Calculations on orthorhombic Cd2Se4Th in No. 66 with r2SCAN+rVV10 yield a formation energy of -1.20 eV/atom.